Computed values

MnCoTiSi2 in I-4m2 by DFT-LDA -> μ_orb of the most magnetic element 0.028 μB, Poisson's ratio νH in the Hill approximation 0.355, aggregate compressional wave velocity VP 6.952 km/s, polycrystalline transverse sound velocity 3.299 km/s, Debye temperature derived from elastic moduli 475.4 K
cobalt gallium germanide (Co2GaGe) in No. 225, +1.5% uniaxial strain along [111] by WC -> μ_orb of the most magnetic element 0.027 μB
α-iron by DFT-LDA -> μ_orb of the most magnetic element 0.056 μB
iron silicide (Fe7Si) in No. 139 by DFT (PBEsol) -> μ_orb of the most magnetic element 0.041 μB, Poisson's ratio νH in the Hill approximation 0.286, aggregate compressional wave velocity VP 6.579 km/s, polycrystalline transverse sound velocity 3.601 km/s, Debye temperature derived from elastic moduli 541.9 K
Co2NiAl intermetallic in No. 225, +0.8% uniaxial strain along [111] by DFT (PBEsol) -> μ_orb of the most magnetic element 0.033 μB, elastic strain energy 0.790 meV per atom, σ (uniaxial, tension positive) 3.055 GPa
manganese rhodium cobalt germanide (MnRhCoGe) in No. 216, +1% uniaxial strain along [111] by DFT (PBEsol) -> μ_orb of the most magnetic element 0.022 μB, elastic strain energy 1.015 meV per atom, σ (uniaxial, tension positive) 2.656 GPa
CaFe2Si2 in I4/mmm by DFT (r2SCAN) (remark: doubtful) -> μ_orb of the most magnetic element 0.055 μB
chromium germanide (Cr3Ge) in No. 225, +1% biaxial strain in the (111) plane, other dimensions held by DFT (PBEsol) -> μ_orb of the most magnetic element 0.001 μB, elastic strain energy 2.588 meV per atom, average in-plane normal stress (+ tensile, − compressive) 3.760 GPa